With HSEsol, we obtain for CsCaMg3P3 in Pmm2 a magnetic moment of 0.00 μ_B/atom.

With r²SCAN+U, we obtain for Ni2PdCl6 in C2/m a magnetic moment of 0.00 μ_B/atom.

Calculations on Tl2PtBr4 in P4/mmm with r²SCAN+rVV10 yield a magnetic moment of 0.00 μ_B/atom.

With GGA-PBEsol, we obtain for lithium chromate in Fd-3m a magnetic moment of 0.00 μ_B/atom.

With r²SCAN, we obtain for K2MoO3F in I4mm a magnetic moment of 0.00 μ_B/atom.

With vdW-DF3-opt2, we obtain for Na2CuAlP2 in Ibam a magnetic moment of 0.00 μ_B/atom.

With GGA-PBE, we obtain for AlSb in F-43m a magnetic moment of 0.00 μ_B/atom.

With vdW-DF3-opt2, we obtain for strontium iodide in P-3m1 a magnetic moment of 0.00 μ_B/atom.

With r²SCAN+U, we obtain for GaMoF4 in I41md a magnetic moment of 0.00 μ_B/atom.

Calculations on ArCsZnCl3 in Cc with r²SCAN yield a magnetic moment of 0.00 μ_B/atom.

Calculations on Y7As3 in P63mc with r²SCAN yield a magnetic moment of 0.12 μ_B/atom.

Calculations on CoSbO4 in P2/c with r²SCAN+U yield a magnetic moment of 0.00 μ_B/atom.

Calculations on Cu2FeGeS4 in I-42m with r²SCAN yield a magnetic moment of 0.00 μ_B/atom.

Calculations on Cu2Ni3O5 in R-3m with r²SCAN yield a magnetic moment of 0.00 μ_B/atom.

With r²SCAN+U, we obtain for SrZrO3 in Imma a magnetic moment of 0.00 μ_B/atom.

Calculations on Y3Cu2 in P4/mbm with GGA-PBE yield a magnetic moment of 0.00 μ_B/atom.

With r²SCAN, we obtain for Mg3PtAu2Al3 in P-62m a magnetic moment of 0.00 μ_B/atom.

Calculations on NaSn2Sb2 in P-3m1 with r²SCAN yield a magnetic moment of 0.00 μ_B/atom.

Calculations on C15 TaCo2 with r²SCAN yield a magnetic moment of 1.04 μ_B/atom.

With r²SCAN, we obtain for Mn3Cu3SbAs2 in P-62m (remark: the magnetic order is undecided) a magnetic moment of 0.54 μ_B/atom.

Calculations on BeMoN2 in P6_3mc with r²SCAN yield a magnetic moment of 0.00 μ_B/atom.

Calculations on Sr3Al2Ge2 in Immm with GGA-PBE yield a magnetic moment of 0.00 μ_B/atom.

Calculations on Mg2ZnN2 in P-4m2 with r²SCAN yield a magnetic moment of 0.00 μ_B/atom.

With r²SCAN+rVV10, we obtain for Cs2BaSnTe4 in I-4 a magnetic moment of 0.00 μ_B/atom.

Calculations on PbMn2O4 in C222_1 with r²SCAN+U+rVV10 yield a magnetic moment of 0.00 μ_B/atom.

With r²SCAN, we obtain for RbBr2Cl in P4/mmm a magnetic moment of 0.00 μ_B/atom.

With r²SCAN, we obtain for ordered Ba0.5Sr0.5ZrO3 in Cmcm a magnetic moment of 0.00 μ_B/atom.

With r²SCAN+rVV10, we obtain for ordered Ba0.5Sr0.5HfO3 in Pmma a magnetic moment of 0.00 μ_B/atom.

Calculations on CsZnAlSe3 in C2221 with r²SCAN yield a magnetic moment of 0.00 μ_B/atom.

With r²SCAN, we obtain for ordered MoAs1.5P0.5 in Cm a magnetic moment of 0.00 μ_B/atom.

Calculations on Cs3MgCl5 in I4/mcm with r²SCAN yield a magnetic moment of 0.00 μ_B/atom.

Calculations on VCo2Be in Fm-3m with r²SCAN yield a magnetic moment of 0.00 μ_B/atom.